α-cristobalite SiO2 (101) with silanol number α_OH = 4.9 nm⁻² (single silanols), surface O atom (bonded to Si, and to Al of the adsorbate; 0.4 Å below the adsorbate-free surface's top heavy atom) beside the adsorbed product of the step Al-O-H* + Hf(NMe2)4 → Al-O-Hf(NMe2)3* + HNMe2 (earlier: AlMe3 monomer binds at O-H and loses Me as CH4, then H2O replaces the grafted group's Me with OH, releasing CH4 (twice)), coverage = 0.61/nm2 / PBEsol ΔSCF on r2SCAN+rVV10 geometries (remark: its lab check passed, but had no case like this; the product may have lower forms) / core-level O 1s binding energy (from the vacuum level of the adsorbate-free surface, calibrated to one measured line): 536.92 eV / core-level O 1s binding-energy shift (relative to the substrate's own line): -1.03 eV